Simulation summary

Within r²SCAN, the (102) facet of Ag₂LaBaO₄ in P4/mmm, no. 123 is found to have a work function Φ of 3.35 eV.
The (110) surface of ScIrSe3 in Pna21 was studied in r2SCAN+rVV10, where its work function Φ equals 4.94 eV.